Relaxed structures from a DFT study of N on O's site near the interface of amorphous SiO2 on amorphous InGaZnO4

They can include metastable forms and reference structures, such as a clean host or a free molecule. Learned potentials proposed many of the starting structures, and made any amorphous part.

A periodic cell (Ga20In20NO149Si35Zn20, charge +2, net moment 1 μB), relaxed in r2SCAN:
245
Lattice="11 0 0 0 11 0 0 0 26.3236" pbc="T T T"
Si 9.31 10.106 0.121
O 6.692 1.905 0.198
O 7.618 9.983 0.209
O 4.714 10.287 0.156
O 9.743 0.576 0.482
Zn 8.811 2.177 0.543
O 4.655 3.76 0.475
O 1.581 7.476 0.511
Zn 0.48 5.8 0.593
Ga 6.269 0.203 0.696
O 2.168 2.529 0.732
O 2.045 10.434 0.807
In 5.432 5.773 0.888
O 9.573 6.008 1.027
O 6.695 7.425 1.139
O 10.018 9.048 1.161
In 8.675 7.577 1.921
Ga 0.929 8.757 1.877
Zn 3.008 3.901 1.967
O 9.052 3.238 2.144
In 1.874 1.025 2.192
O 1.079 4.75 2.205
O 6.075 10.889 2.478
Zn 4.617 9.445 2.625
O 4.317 5.412 2.65
Ga 10.688 3.633 2.842
O 2.703 8.488 2.814
O 10.959 7.506 3.084
O 6.034 2.889 3.167
O 0.725 10.274 3.157
O 3.505 10.965 3.307
O 0.469 2.057 3.36
Zn 7.878 2.474 3.428
O 3.171 2.569 3.442
Zn 3.682 7.026 3.696
O 8.182 8.588 3.68
Ga 5.561 4.548 3.79
Zn 7.406 10.328 3.834
O 7.021 5.668 3.909
Zn 0.812 5.934 3.889
In 5.025 1.259 3.983
Ga 2.258 9.862 4.135
O 8.565 0.857 4.249
O 5.143 8.282 4.186
O 10.354 4.55 4.481
In 10.649 0.628 4.671
Zn 6.844 7.456 4.821
In 9.986 8.211 4.801
O 2.436 6.189 4.93
Ga 2.545 2.245 5.156
In 8.41 4.954 5.34
O 6.166 10.949 5.263
O 1.76 0.592 5.41
O 4.783 4.636 5.467
O 7.273 3.189 5.644
O 2.671 9.055 5.703
O 10.574 9.869 5.808
O 4.258 1.943 5.931
O 8.622 6.969 5.855
Zn 5.033 9.383 5.902
O 0.234 7.024 6.114
O 1.835 3.603 6.221
O 10.097 1.866 6.336
Zn 10.851 3.66 6.293
Ga 3.136 4.979 6.255
In 7.898 1.234 6.36
Ga 1.95 7.548 6.483
Ga 5.617 3.498 6.731
O 6.195 7.971 6.851
O 9.422 4.769 7.28
In 1.974 10.508 7.252
O 3.195 6.454 7.397
Ga 10 6.624 7.474
O 8.106 10.495 7.52
O 4.26 10.158 7.561
Ga 4.496 0.98 7.651
O 6.12 1.838 7.655
Zn 9.988 9.85 7.667
O 6.457 4.878 7.812
O 3.943 3.94 7.917
Ga 7.495 8.774 7.89
Zn 5.276 6.609 7.956
O 1.628 8.614 8.186
O 2.753 1.264 8.261
Zn 10.37 1.671 8.343
O 9.21 8.106 8.291
O 8.479 2.211 8.488
Ga 2.418 3.038 8.543
O 0.31 10.982 8.493
Ga 7.945 4.019 8.601
O 0.403 6.133 8.737
O 0.581 3.234 8.797
Ga 6.843 1.427 9.421
In 2.279 6.966 9.388
O 4.401 7.595 9.477
Ga 10.79 4.682 9.649
O 6.836 9.009 9.618
O 5.047 0.687 9.732
In 4.769 9.6 9.687
Zn 4.928 4.202 9.811
O 8.951 4.928 9.882
Zn 0.938 9.64 9.992
O 6.632 3.212 10.063
O 3.21 3.055 10.317
O 3.397 5.616 10.627
O 6.207 5.848 10.733
O 2.866 10.087 10.746
O 7.608 0.63 10.927
In 8.342 9.558 10.916
O 10.288 10.261 10.864
In 3.184 1.102 10.954
O 1.407 7.972 11.135
Ga 7.975 5.841 11.182
Ga 4.746 6.773 11.263
O 9.733 2.455 11.419
O 0.486 4.949 11.355
Zn 2.337 4.268 11.55
O 8.951 7.32 11.667
Ga 10.555 0.846 11.789
O 1.276 1.508 11.898
In 7.707 2.559 11.872
O 4.778 8.492 12.052
In 0.173 6.874 12.397
Zn 10.381 3.864 12.597
O 7.902 4.592 12.575
In 2.715 8.874 12.702
O 5.782 2.697 12.908
O 7.544 9.463 12.89
O 3.64 1.218 13.096
O 4.523 5.778 13.148
O 9.956 0.023 13.425
O 2.469 4.113 13.494
O 2.169 6.819 13.56
Zn 8.538 7.877 13.567
Ga 5.781 9.126 13.551
In 6.149 4.601 13.672
O 10.248 5.51 13.703
O 10.414 8.367 13.716
O 1.415 10.129 13.712
O 5.92 0.157 13.841
Zn 7.938 0.164 13.766
Si 5.065 1.525 13.792
In 1.792 1.979 13.894
Si 3.102 5.552 13.972
O 8.203 2.05 14.064
O 10.808 2.686 14.102
Si 10.889 9.86 14.132
O 6.701 7.604 14.401
O 4.13 9.103 14.511
Si 9.466 2.503 14.998
O 4.795 2.272 15.257
Si 9.818 5.409 15.253
O 9.137 3.984 15.595
O 6.404 5.192 15.572
O 3.53 5.376 15.578
O 8.707 6.581 15.556
Si 7.063 6.645 15.687
O 10.53 10.002 15.721
O 1.898 1.803 15.879
O 0.144 5.631 16.141
Si 4.051 9.504 16.087
O 9.696 1.468 16.215
O 2.712 10.315 16.441
O 5.425 10.317 16.393
O 8.002 10.506 16.445
Si 9.584 10.915 16.647
Si 4.97 2.113 16.857
Si 2.37 0.803 17.012
O 6.448 1.559 17.15
O 6.641 7.333 17.08
O 4.143 8.237 17.074
Si 3.599 5.125 17.156
Si 6.644 10.937 17.237
O 3.818 1.308 17.605
O 4.642 3.684 17.575
O 2.128 4.862 17.722
Si 0.611 5.504 17.666
Si 5.271 7.458 17.929
O 4.508 6.035 18.101
O 9.969 10.715 18.192
O 1.351 0.791 18.252
O 0.666 7.004 18.267
O 10.59 4.579 18.494
O 6.598 10.5 18.782
N 5.215 3.379 18.863
Si 10.95 0.688 19.046
O 10.139 2.079 19.179
O 5.74 8.09 19.334
Si 10.366 3.566 19.737
Si 1.167 7.417 19.741
O 2.644 8.083 19.653
Si 5.899 9.606 19.939
O 4.361 9.998 20.285
O 3.114 4.156 20.391
O 0.248 0.105 20.506
Si 4.699 4.083 20.473
O 0.186 8.477 20.457
O 0.695 3.499 20.642
O 1.25 6.063 20.611
O 9.142 4.09 20.668
O 5.282 5.55 20.772
Si 3.348 8.885 20.885
Si 1.738 4.614 21.102
O 6.718 9.721 21.304
Si 0.61 9.781 21.343
O 5.2 3.038 21.589
O 2.19 9.663 21.69
O 4.078 7.762 21.814
Si 5.022 6.482 22.088
Si 8.88 3.993 22.267
O 7.622 3.035 22.533
O 6.479 6.99 22.501
O 6.057 0.874 22.735
O 1.9 4.7 22.689
O 10.84 9.842 22.735
Si 6.137 2.474 22.817
O 8.9 8.098 22.821
Si 6.75 10.407 22.797
O 10.225 3.474 22.988
O 8.578 5.452 22.958
O 8.333 10.664 23.087
O 4.358 5.515 23.232
Si 7.9 6.912 23.228
Si 9.43 9.526 23.413
Si 2.921 5.053 23.879
O 6.083 9.476 23.914
O 5.675 2.958 24.308
Si 10.604 3.457 24.571
O 2.406 6.358 24.693
O 0.747 2.345 24.825
O 2.966 3.691 24.765
O 7.669 6.963 24.839
O 9.678 9.474 24.997
O 2.845 9.089 25.082
O 3.006 0.922 25.153
O 10.943 4.941 25.181
O 9.155 3.191 25.289
Si 2.255 2.37 25.436
In 8.739 5.28 25.652
Si 2.782 7.574 25.703
In 6.233 8.451 25.658
Si 5.911 3.234 25.904
Si 3.136 10.47 25.922
O 6.855 4.564 26.13
O 4.342 7.28 26.17

A periodic cell (Ga20In20NO149Si35Zn20, charge +2, net moment 1 μB), relaxed in r2SCAN:
245
Lattice="11 0 0 0 11 0 0 0 26.3236" pbc="T T T"
Si 9.308 10.124 0.144
O 6.701 1.909 0.173
O 4.688 10.306 0.199
O 7.62 9.99 0.251
O 4.659 3.761 0.44
O 9.749 0.585 0.533
Zn 8.818 2.183 0.53
O 1.592 7.5 0.524
Zn 0.5 5.831 0.635
Ga 6.259 0.216 0.696
O 2.158 2.562 0.733
O 2.02 10.462 0.806
In 5.407 5.781 0.862
O 9.596 5.993 1.127
O 6.697 7.418 1.113
O 10.022 9.04 1.15
In 8.667 7.59 1.933
Ga 0.929 8.777 1.888
Zn 2.987 3.922 1.989
O 9.048 3.244 2.135
In 1.865 1.048 2.193
O 1.081 4.762 2.23
O 6.074 10.913 2.482
O 4.313 5.42 2.634
Zn 4.603 9.47 2.602
Ga 10.678 3.647 2.85
O 2.707 8.511 2.809
O 6.033 2.897 3.15
O 10.976 7.531 3.103
O 0.723 10.293 3.16
O 3.498 10.986 3.306
O 0.466 2.073 3.371
Zn 7.877 2.478 3.428
O 3.17 2.583 3.445
Zn 3.679 7.043 3.69
O 8.178 8.597 3.687
Ga 5.561 4.555 3.775
Zn 7.398 10.335 3.832
O 7.018 5.675 3.909
Zn 0.798 5.946 3.917
In 5.027 1.27 3.981
Ga 2.257 9.879 4.138
O 8.565 0.857 4.245
O 5.145 8.296 4.166
O 10.343 4.555 4.49
In 10.646 0.63 4.672
Zn 6.836 7.458 4.821
In 9.982 8.216 4.814
O 2.446 6.191 4.923
Ga 2.544 2.247 5.156
O 6.161 10.954 5.263
O 1.761 0.595 5.417
In 8.398 4.955 5.352
O 4.787 4.626 5.455
O 7.273 3.177 5.626
O 2.668 9.049 5.696
O 10.586 9.87 5.817
O 4.257 1.94 5.933
O 8.618 6.971 5.858
Zn 5.03 9.379 5.89
O 0.234 7.005 6.108
O 1.84 3.605 6.223
Ga 3.145 4.979 6.245
O 10.091 1.866 6.333
Zn 10.851 3.66 6.302
In 7.894 1.226 6.359
Ga 1.95 7.541 6.48
Ga 5.621 3.488 6.722
O 6.186 7.958 6.842
O 9.415 4.762 7.285
In 1.979 10.497 7.252
O 3.194 6.444 7.394
Ga 10.005 6.612 7.479
O 4.253 10.153 7.546
O 8.108 10.476 7.497
Ga 4.511 0.971 7.646
O 6.129 1.835 7.657
Zn 9.987 9.845 7.677
O 6.474 4.862 7.795
O 3.954 3.931 7.909
Ga 7.5 8.757 7.872
Zn 5.299 6.594 7.98
O 1.62 8.594 8.173
O 2.767 1.254 8.284
Zn 10.372 1.658 8.331
O 9.212 8.094 8.29
O 8.482 2.186 8.497
Ga 2.421 3.042 8.528
O 0.319 10.977 8.493
Ga 7.947 3.998 8.611
O 0.397 6.115 8.741
O 0.582 3.221 8.761
Ga 6.854 1.407 9.443
In 2.281 6.936 9.384
O 4.386 7.59 9.468
Ga 10.799 4.651 9.649
O 6.824 8.99 9.593
O 5.065 0.66 9.715
In 4.767 9.582 9.671
Zn 4.936 4.2 9.791
O 8.962 4.881 9.904
Zn 0.917 9.584 9.959
O 6.637 3.196 10.068
O 3.197 3.037 10.309
O 3.433 5.589 10.601
O 6.221 5.881 10.621
O 2.85 10.033 10.702
In 3.136 1.061 10.841
O 10.234 10.169 10.797
In 8.301 9.468 10.938
O 7.635 0.606 10.958
O 1.383 7.945 11.114
Ga 7.953 5.788 11.191
Ga 4.767 6.767 11.25
O 0.564 4.901 11.32
O 9.765 2.434 11.404
Zn 2.438 4.249 11.61
Ga 10.472 0.76 11.693
O 8.938 7.258 11.688
O 1.225 1.337 11.835
In 7.744 2.563 11.883
O 4.775 8.49 12.059
In 0.168 6.812 12.36
Zn 10.668 3.708 12.595
O 7.782 4.578 12.588
In 2.707 8.861 12.673
O 5.745 2.551 12.871
O 7.535 9.369 12.914
O 3.611 0.99 12.971
O 4.56 5.841 13.105
O 9.93 10.938 13.375
O 2.529 4.191 13.519
O 2.177 6.885 13.516
In 6.018 4.465 13.646
O 10.318 5.386 13.644
Zn 8.515 7.789 13.598
Ga 5.754 9.053 13.604
Zn 7.904 0.122 13.724
Si 4.999 1.365 13.717
O 10.418 8.283 13.713
O 1.37 10.099 13.775
O 5.901 0.03 13.865
In 1.692 1.364 13.884
Si 3.129 5.635 13.945
O 8.24 2.009 14.022
O 10.896 2.525 14.102
Si 10.813 9.781 14.145
O 6.647 7.588 14.512
O 4.093 8.995 14.579
Si 9.515 2.435 14.961
O 4.608 2.05 15.142
Si 9.868 5.357 15.188
O 8.694 6.49 15.414
O 6.411 5.06 15.512
O 3.593 5.578 15.548
O 9.252 3.919 15.572
Si 7.059 6.507 15.664
O 10.401 9.924 15.718
O 1.764 1.361 15.871
O 0.134 5.75 16.108
O 9.671 1.413 16.193
Si 4.053 9.245 16.186
O 5.398 10.075 16.547
O 7.915 10.519 16.472
O 2.707 9.976 16.667
Si 9.5 10.883 16.656
Si 4.775 2.082 16.754
Si 3.636 4.964 17.025
Si 2.338 0.518 17.084
O 6.263 1.53 17.095
O 4.213 7.875 17.076
O 4.445 3.6 17.2
O 6.734 7.021 17.17
Si 6.551 10.937 17.269
O 3.749 1.164 17.573
O 2.156 4.96 17.622
Si 0.652 5.607 17.615
Si 5.391 7.29 18.003
O 9.891 10.726 18.204
O 0.738 7.079 18.282
O 1.352 0.563 18.354
O 4.642 5.742 18.352
O 10.651 4.666 18.45
O 6.607 10.582 18.843
Si 10.901 0.685 19.042
O 10.237 2.154 19.038
O 5.824 8.118 19.294
Si 10.462 3.612 19.662
Si 1.123 7.471 19.798
Si 4.63 4.896 19.95
O 2.672 7.974 19.856
Si 5.903 9.633 19.94
O 3.095 4.638 20.218
O 4.35 9.981 20.239
N 5.606 3.431 20.321
O 0.185 8.631 20.397
O 0.053 0.228 20.573
O 0.812 3.538 20.556
O 9.241 4.1 20.615
O 0.977 6.15 20.72
O 5.24 6.047 20.849
Si 3.321 8.974 20.973
Si 1.715 4.758 21.061
O 6.668 9.7 21.343
Si 0.563 9.911 21.335
O 2.157 9.873 21.616
O 5.219 3.327 21.667
O 4.034 8.023 22.094
Si 8.932 4.055 22.201
Si 4.98 6.725 22.296
O 7.71 3.048 22.485
O 6.075 0.949 22.618
O 1.985 4.732 22.632
Si 6.223 2.536 22.794
O 8.53 5.519 22.804
O 6.435 7.155 22.78
O 8.908 8.158 22.818
O 10.866 9.869 22.767
Si 6.759 10.476 22.788
O 10.27 3.596 22.98
O 8.352 10.725 23.031
O 4.362 5.633 23.327
Si 7.95 6.954 23.27
Si 9.433 9.587 23.41
Si 2.918 5.096 23.886
O 6.113 9.659 24.006
O 5.733 2.989 24.278
Si 10.61 3.498 24.568
O 2.348 6.387 24.695
O 0.749 2.379 24.814
O 2.957 3.726 24.757
O 7.838 6.981 24.895
O 9.65 9.546 24.995
O 2.833 9.12 25.086
O 3.006 0.952 25.163
O 10.938 4.963 25.23
O 9.156 3.199 25.266
Si 2.254 2.402 25.437
In 6.285 8.457 25.638
Si 2.773 7.6 25.694
In 8.767 5.271 25.754
Si 5.928 3.246 25.888
Si 3.125 10.497 25.933
O 6.861 4.581 26.131
O 4.345 7.293 26.123

A periodic cell (Ga20In20NO149Si35Zn20, charge -3), relaxed in r2SCAN:
245
Lattice="11 0 0 0 11 0 0 0 26.3236" pbc="T T T"
O 4.779 10.351 0.002
O 7.638 10.006 0.142
Si 9.326 10.089 0.097
O 9.797 0.557 0.418
O 6.768 1.921 0.436
O 1.537 7.519 0.495
Zn 8.87 2.152 0.631
O 4.66 3.739 0.582
Zn 0.473 5.799 0.58
Ga 6.299 0.185 0.723
O 2.157 2.542 0.713
O 2.139 10.491 0.786
In 5.399 5.826 0.924
O 9.574 6.025 1.004
O 6.663 7.49 1.126
O 9.99 9.034 1.163
In 8.64 7.552 1.948
Ga 0.896 8.713 1.922
Zn 3.004 3.905 1.98
In 1.911 1.031 2.19
O 9.047 3.26 2.187
O 1.077 4.76 2.192
O 6.07 10.795 2.477
O 4.289 5.419 2.67
Zn 4.637 9.379 2.681
O 2.682 8.463 2.821
Ga 10.697 3.639 2.861
O 10.94 7.484 3.098
O 0.734 10.265 3.122
O 6.013 2.872 3.157
O 0.448 2.032 3.308
O 3.527 10.934 3.305
O 3.146 2.547 3.433
Zn 7.87 2.508 3.497
Zn 3.662 7.009 3.728
O 8.169 8.558 3.714
Ga 5.568 4.543 3.771
O 7.031 5.664 3.905
Zn 0.804 5.924 3.921
Zn 7.41 10.303 3.86
In 5.043 1.228 3.994
Ga 2.256 9.858 4.135
O 8.573 0.832 4.226
O 5.131 8.233 4.229
O 10.379 4.544 4.505
In 10.653 0.615 4.649
In 9.972 8.197 4.829
O 2.43 6.157 4.949
Zn 6.835 7.426 4.877
Ga 2.563 2.232 5.168
O 6.165 10.91 5.27
O 1.768 0.575 5.378
O 4.781 4.59 5.441
In 8.409 4.951 5.379
O 7.303 3.147 5.58
O 2.672 9.029 5.693
O 10.633 9.854 5.802
O 4.262 1.908 5.921
O 8.621 6.966 5.907
Zn 5.028 9.348 5.934
O 0.232 7.002 6.121
O 10.131 1.853 6.314
O 1.867 3.58 6.269
Zn 10.87 3.654 6.32
Ga 3.17 4.976 6.277
In 7.931 1.216 6.357
Ga 1.948 7.533 6.504
Ga 5.646 3.489 6.717
O 6.194 7.944 6.881
In 1.979 10.493 7.239
O 9.456 4.76 7.308
O 3.181 6.436 7.418
Ga 10.014 6.62 7.506
O 8.143 10.46 7.474
O 6.14 1.812 7.608
O 4.242 10.139 7.566
Ga 4.507 0.959 7.664
O 6.561 4.905 7.662
Zn 10.016 9.829 7.658
O 4.006 3.924 7.907
Ga 7.511 8.759 7.888
Zn 5.374 6.574 8.088
O 2.749 1.266 8.223
O 1.613 8.6 8.171
Zn 10.382 1.661 8.342
O 9.23 8.107 8.328
O 8.503 2.205 8.437
Ga 2.423 3.047 8.487
O 0.322 10.978 8.486
Ga 7.961 4.025 8.59
O 0.581 3.23 8.784
O 0.399 6.126 8.763
Ga 6.849 1.433 9.386
In 2.288 6.959 9.405
O 4.376 7.594 9.492
O 6.841 9.028 9.601
O 5.051 0.689 9.682
Ga 10.775 4.663 9.658
In 4.772 9.585 9.713
O 6.663 3.256 9.923
Zn 4.912 4.163 9.856
O 8.941 4.883 9.937
Zn 0.944 9.64 9.979
O 3.19 3.044 10.27
O 6.222 5.928 10.54
O 3.423 5.581 10.611
O 2.857 10.091 10.729
O 7.691 0.652 10.834
In 3.166 1.107 10.939
In 8.373 9.587 10.873
O 10.33 10.285 10.881
O 1.376 7.991 11.102
Ga 7.907 5.783 11.247
O 0.515 4.95 11.336
Ga 4.766 6.711 11.321
O 9.774 2.48 11.426
Zn 2.352 4.249 11.533
O 8.953 7.241 11.68
Ga 10.59 0.864 11.821
In 7.741 2.611 11.797
O 1.287 1.577 11.95
O 4.771 8.474 12.037
O 5.716 2.459 12.323
In 0.139 6.88 12.355
Zn 10.544 3.817 12.616
O 7.66 4.573 12.633
In 2.702 8.904 12.706
O 7.583 9.453 12.816
O 3.606 1.052 13.031
O 4.556 5.686 13.103
O 9.938 0.036 13.422
O 2.179 6.836 13.415
Si 5.103 1.501 13.51
O 2.434 4.142 13.468
Zn 8.51 7.87 13.54
Ga 5.765 9.168 13.516
O 5.934 0.105 13.658
Zn 7.918 0.174 13.717
O 10.242 5.479 13.668
O 10.4 8.367 13.706
O 1.377 10.13 13.746
In 5.955 4.19 13.884
Si 3.107 5.59 13.919
In 1.915 2.009 13.969
O 8.215 2.064 14.022
O 10.856 2.662 14.14
Si 10.847 9.862 14.142
O 6.664 7.725 14.398
O 4.084 9.15 14.49
O 5.053 2.518 14.736
Si 9.467 2.518 14.975
Si 9.763 5.426 15.208
O 8.66 6.617 15.448
O 6.364 5.269 15.527
O 3.41 5.596 15.509
O 9.101 3.995 15.552
Si 7.004 6.699 15.627
O 10.412 10.003 15.714
O 2.095 1.98 15.949
O 0.048 5.666 16.145
Si 4.063 9.629 16.056
O 9.731 1.52 16.216
O 5.431 10.46 16.24
O 7.931 10.694 16.448
O 2.765 10.486 16.451
Si 9.524 10.977 16.646
Si 3.616 5.034 17.03
O 6.634 7.381 17.042
Si 2.533 0.977 17.106
O 4.395 3.659 17.05
O 4.179 8.395 17.084
Si 6.526 0.146 17.192
O 6.334 1.73 17.249
O 2.103 4.908 17.646
Si 0.606 5.499 17.64
O 3.864 1.341 17.936
Si 5.238 7.461 17.873
Si 5.053 2.498 18.008
O 4.46 6.062 17.973
O 1.323 0.889 18.193
O 9.955 10.752 18.18
O 0.604 6.999 18.269
O 10.6 4.568 18.51
O 6.481 10.509 18.688
Si 10.971 0.708 19.017
O 10.143 2.076 19.254
O 5.709 8.076 19.309
N 5.535 2.993 19.476
O 2.62 8.104 19.611
Si 1.172 7.383 19.718
Si 10.373 3.578 19.769
Si 5.865 9.611 19.868
O 4.344 9.975 20.319
O 0.307 0.05 20.448
O 3.159 4.061 20.427
O 0.178 8.417 20.473
Si 4.775 3.819 20.627
O 1.327 6.041 20.584
O 0.681 3.532 20.703
O 9.125 4.083 20.689
O 5.268 5.384 20.9
Si 3.35 8.832 20.87
Si 1.823 4.588 21.089
O 6.732 9.769 21.219
Si 0.623 9.738 21.315
O 2.189 9.588 21.707
O 4.064 7.686 21.772
O 4.891 3.116 22.13
Si 5.031 6.418 22.088
Si 8.806 3.965 22.27
O 6.49 7.004 22.44
O 7.516 3.059 22.56
O 1.953 4.747 22.69
O 10.831 9.839 22.698
Si 6.75 10.389 22.739
O 6.064 0.852 22.793
O 8.918 8.059 22.824
Si 6.065 2.453 22.984
O 10.138 3.418 23.007
O 8.556 5.433 22.973
O 8.336 10.627 23.059
Si 7.875 6.897 23.214
O 4.402 5.631 23.39
Si 9.435 9.499 23.393
O 6.1 9.402 23.818
Si 2.944 5.104 23.898
O 5.779 2.811 24.548
Si 10.577 3.456 24.572
O 2.349 6.395 24.703
O 0.763 2.382 24.79
O 2.982 3.751 24.806
O 7.625 6.944 24.823
O 9.707 9.449 24.974
O 3.008 0.969 25.092
O 10.914 4.953 25.146
O 2.837 9.128 25.058
Si 2.265 2.41 25.422
O 9.164 3.174 25.353
In 6.2 8.477 25.623
In 8.715 5.276 25.655
Si 2.748 7.616 25.696
Si 3.175 10.523 25.871
Si 5.961 3.211 26.099
O 4.297 7.316 26.18
O 6.866 4.574 26.266

A periodic cell (Ga20In20NO149Si35Zn20, charge -1), relaxed in r2SCAN:
245
Lattice="11 0 0 0 11 0 0 0 26.3236" pbc="T T T"
Si 9.333 10.098 0.104
O 4.768 10.305 0.055
O 7.642 9.976 0.178
O 9.779 0.56 0.486
O 6.748 1.902 0.461
O 1.555 7.492 0.523
Zn 8.853 2.161 0.629
O 4.668 3.752 0.591
Zn 0.457 5.791 0.578
Ga 6.298 0.159 0.733
O 2.181 2.515 0.728
O 2.121 10.442 0.811
In 5.413 5.808 0.91
O 9.547 6.031 0.982
O 6.638 7.492 1.141
O 10.015 9.034 1.155
In 8.63 7.583 1.876
Ga 0.93 8.725 1.899
Zn 3.017 3.885 1.973
In 1.91 1.013 2.194
O 9.052 3.247 2.208
O 1.071 4.74 2.192
O 6.067 10.773 2.495
O 4.32 5.417 2.673
Zn 4.632 9.373 2.701
O 2.735 8.462 2.831
Ga 10.703 3.621 2.871
O 10.981 7.482 3.083
O 0.748 10.249 3.133
O 6.009 2.84 3.174
O 0.46 2.019 3.325
O 3.524 10.934 3.328
O 3.148 2.544 3.443
Zn 7.868 2.491 3.491
Zn 3.68 6.995 3.748
O 8.175 8.545 3.663
Ga 5.564 4.513 3.78
O 7.027 5.625 3.913
Zn 0.817 5.912 3.901
Zn 7.42 10.285 3.866
In 5.05 1.2 4.013
O 8.568 0.824 4.235
Ga 2.26 9.845 4.151
O 5.154 8.218 4.269
O 10.381 4.531 4.51
In 10.653 0.609 4.654
In 9.97 8.174 4.781
O 2.435 6.13 4.93
Zn 6.849 7.402 4.874
Ga 2.569 2.207 5.171
O 6.182 10.883 5.284
O 1.761 0.555 5.394
O 4.781 4.576 5.447
In 8.412 4.936 5.38
O 7.307 3.144 5.574
O 2.653 9.003 5.702
O 8.603 6.956 5.843
O 10.571 9.839 5.76
O 4.267 1.881 5.916
Zn 5.057 9.307 5.98
O 0.203 6.994 6.092
O 10.127 1.856 6.309
O 1.881 3.557 6.276
Zn 10.883 3.652 6.339
Ga 3.174 4.978 6.283
In 7.941 1.23 6.363
Ga 1.903 7.521 6.512
Ga 5.65 3.503 6.734
O 6.235 7.936 6.956
O 9.462 4.77 7.284
In 2.009 10.478 7.255
O 3.028 6.385 7.44
Ga 10.02 6.615 7.501
O 8.177 10.497 7.486
O 6.148 1.823 7.603
O 6.613 4.908 7.646
Zn 10.049 9.818 7.64
O 4.253 10.134 7.567
Ga 4.519 0.955 7.667
O 4.021 3.9 7.895
Ga 7.532 8.822 7.911
O 2.752 1.261 8.197
O 1.573 8.607 8.168
Zn 10.373 1.651 8.349
O 9.233 8.11 8.278
O 8.505 2.218 8.441
Ga 2.405 3.036 8.438
Zn 5.681 6.593 8.371
O 0.329 10.986 8.463
Ga 7.97 4.021 8.604
O 0.566 3.247 8.737
O 0.379 6.142 8.766
Ga 6.834 1.459 9.398
In 2.296 6.958 9.398
O 4.364 7.614 9.479
O 6.86 9.066 9.624
O 5.042 0.699 9.667
Ga 10.782 4.669 9.657
In 4.777 9.593 9.754
O 6.638 3.288 9.913
Zn 4.852 4.089 9.85
O 8.95 4.908 9.917
Zn 0.922 9.637 9.988
O 3.133 3.032 10.233
O 6.277 6.073 10.424
O 3.479 5.549 10.572
O 2.844 10.1 10.709
O 7.677 0.678 10.828
In 3.123 1.111 10.938
O 10.313 10.323 10.856
In 8.36 9.629 10.95
O 1.387 7.989 11.084
Ga 7.924 5.821 11.226
O 0.532 4.964 11.32
Ga 4.779 6.711 11.321
O 9.76 2.509 11.409
Zn 2.363 4.259 11.524
O 8.954 7.282 11.671
Ga 10.568 0.89 11.836
In 7.734 2.61 11.833
O 1.266 1.602 11.941
O 4.778 8.493 12.013
O 5.695 2.471 12.295
In 0.147 6.897 12.357
Zn 10.56 3.832 12.607
O 7.604 4.609 12.579
In 2.706 8.917 12.719
O 7.595 9.473 12.88
O 3.589 1.06 13.007
O 4.568 5.701 13.063
O 9.911 0.046 13.411
O 2.447 4.154 13.445
O 2.193 6.847 13.387
Si 5.087 1.51 13.484
Ga 5.76 9.175 13.527
O 5.92 0.118 13.634
O 10.236 5.495 13.647
Zn 8.515 7.866 13.566
O 10.412 8.384 13.69
O 1.366 10.162 13.704
Zn 7.893 0.17 13.885
In 5.947 4.196 13.897
Si 3.12 5.601 13.901
In 1.911 2.016 13.975
O 8.205 2.09 14.017
O 10.848 2.671 14.119
Si 10.842 9.884 14.129
O 6.624 7.698 14.364
O 4.07 9.156 14.475
O 5.034 2.525 14.711
Si 9.465 2.546 14.969
Si 9.763 5.454 15.197
O 8.65 6.647 15.405
O 9.097 4.024 15.53
O 6.381 5.259 15.531
O 3.44 5.598 15.48
Si 6.989 6.705 15.614
O 10.415 10.028 15.7
O 2.081 1.996 15.946
O 0.037 5.695 16.139
Si 4.05 9.636 16.051
O 9.73 1.544 16.201
O 5.431 10.454 16.213
O 2.755 10.502 16.425
O 7.923 10.73 16.369
Si 9.521 0.001 16.632
O 4.394 3.658 17.036
Si 3.619 5.036 17.016
O 6.622 7.401 17.017
Si 2.515 0.985 17.104
O 4.166 8.403 17.076
Si 6.519 0.149 17.172
O 6.317 1.728 17.235
O 2.099 4.916 17.609
Si 0.603 5.508 17.635
O 3.847 1.344 17.931
Si 5.231 7.469 17.864
Si 5.041 2.499 18.006
O 4.461 6.066 17.954
O 1.292 0.887 18.174
O 9.915 10.774 18.169
O 0.61 6.999 18.277
O 10.602 4.569 18.503
O 6.5 10.493 18.659
Si 10.945 0.717 19.014
O 10.123 2.088 19.26
O 5.712 8.077 19.298
N 5.528 2.993 19.473
O 2.627 8.095 19.617
Si 1.178 7.379 19.728
Si 10.367 3.59 19.771
Si 5.87 9.613 19.853
O 4.349 9.98 20.297
O 0.286 0.047 20.437
O 3.155 4.05 20.434
O 0.183 8.413 20.48
Si 4.772 3.821 20.625
O 1.33 6.038 20.598
O 0.675 3.529 20.705
O 9.134 4.115 20.709
O 5.253 5.391 20.896
Si 3.355 8.843 20.864
Si 1.819 4.58 21.093
O 6.725 9.773 21.216
Si 0.624 9.743 21.308
O 2.193 9.607 21.697
O 4.074 7.707 21.782
O 4.903 3.129 22.136
Si 5.024 6.423 22.084
Si 8.817 3.966 22.284
O 6.492 6.991 22.448
O 7.53 3.057 22.573
O 1.95 4.725 22.702
O 10.834 9.841 22.696
Si 6.744 10.392 22.733
O 6.061 0.855 22.807
O 8.921 8.052 22.861
Si 6.073 2.456 22.983
O 10.151 3.415 23.022
O 8.558 5.419 23.048
O 8.329 10.623 23.061
Si 7.868 6.897 23.23
O 4.397 5.637 23.396
Si 9.44 9.507 23.39
O 6.092 9.413 23.829
Si 2.952 5.071 23.898
O 5.795 2.817 24.558
Si 10.583 3.432 24.582
O 2.351 6.337 24.749
O 0.762 2.355 24.825
O 2.997 3.712 24.808
O 7.598 6.947 24.846
O 9.714 9.487 24.978
O 3.009 0.929 25.129
O 2.84 9.089 25.078
O 10.912 4.928 25.174
Si 2.273 2.382 25.429
O 9.161 3.159 25.357
In 8.716 5.264 25.608
In 6.188 8.468 25.611
Si 2.755 7.576 25.708
Si 3.167 10.48 25.893
Si 5.967 3.202 26.105
O 4.31 7.292 26.192
O 6.891 4.552 26.309
